According to PBEsol, TaNbO4F2 [Imm2] has a formation energy referenced to the Imma phases of TaO2F and NbO2F of -2.086 meV/atom.